First-principles data

| formula | space group | method | remark | result |
|---|---|---|---|---|
| C₃H₃N₇S₃ | P1̄ | LDA | doubtful | hole effective mass (harmonic mean over directions) 4.756 m₀ |
| ScGaF6 | R-3 | PBEsol | - | incompressibility 16 GPa |